Computed values

Within hybrid DFT (HSE06), the (11$\bar{2}$0) facet of ordered Rb$_2$S$_{0.5}$Se$_{0.5}$ (R$\bar{3}$m) (11.0 Å film) is found to have a mean nearest-neighbor separation of 3.320 Å, a height difference between the highest and lowest nuclei in the film of 8.482 Å and a minimum distance between any two atoms of 3.249 Å. Mg substituting for Cu in CaCu2O3 (Pmmn) (1 in 16) was studied in DFT (PBEsol), where its energy of substitution equals -3.52 eV. Within PBE0, Sn substituting for P in RbPS3 (Immm) (1 in 8) is found to have a calculated largest E$_g$ near the Fermi energy of 2.436 eV and a largest local spin magnetic moment μ$_{spin}$ of 0.198 μ_B. Within DFT (r2SCAN), $\mathrm{Rb_{Sr}}$ in ordered Sr$_{0.25}$Ca$_{0.75}$O (Pm$\bar{3}$m) (1 in 8) is found to have a unit-cell parameter a of 4.911 Å, an avg. dopant–NN distance (6 neighbors) of 2.559 Å and a ΔV$_{atom}$/V$_{atom}$ of 0.591 %.